1. Ta substituting for Ni at the Σ3 (112)[1-10] symmetric tilt grain boundary in CsCl-type NiAl, 1.24 solute atoms per nm²: PBEsol (remark: not checked against measurements) segregation energy relative to the equivalent site in bulk NiAl (negative if bound), most stable site -0.79 eV